C20H17ClN2O4 (space group P1), at 3 GPa by rVV10 → calculated smallest direct gap 2.945 eV
Ca2AgBiS4 (space group P2/m), on the lattice of Ca2AgBiSe4 by sX-LDA → calculated smallest direct gap 1.714 eV